Compound; Space group; System; Functional; Result
(110)-oriented NbRhTaTi surface; P4mm, No. 99; thickness t = 9.0 Å; r²SCAN; surface energy 2.4 J/m2
Y6Au5Sn; Cmmm; neutral Y vacancy (next to 7 Au, 1 Sn and 6 Y), 36-atom cell, from the pure elements; GGA-PBEsol; formation energy E_f 1.6 eV
Sc2AuAl3; P63/mmc; (10-10) surface, 13.9 Å film; r2SCAN+SOC; work function 3.6 eV
SrZrO3; Pnma; Mo substituting for Zr, 25% Mo; PBEsol+DMFT; "largest local d moment surviving at long times in the paramagnet 1.747 Bohr magnetons; maximum instantaneous local moment of a d shell 2.122 Bohr magnetons"
ZrPd5In4; P4/mmm; -; GGA-PBEsol; "lattice constant a 3.331 Å; lattice constant c 15.75 Å; ρ 10.29 g/cm^3; average nearest-neighbour interatomic distance 2.816 Å; minimum atomic pair distance r_min 2.790 Å"
(100)-oriented AlGa2P3 surface; C2, No. 5; thickness t = 17.3 Å; GGA-PBEsol; computed E_g (direct) 1.018 eV
(010)-oriented K2O5S2 surface; P21/m, No. 11; thickness t = 6.1 Å; HISS; computed E_g (direct) 5.338 eV
CuRhSi2Zr; I-4m2, No. 119; gold replacing copper, 1 of 5 replaced; HSE; density of states N(E) averaged over approximately E_F ± 0.4 eV 0.346 states/eV per atom